Simulation summary

| Compound | Symmetry | Functional | Calculated band gap [eV] |
|---|---|---|---|
| AlWO4 | C2/m, #12 | r2SCAN+SOC | 1.38 |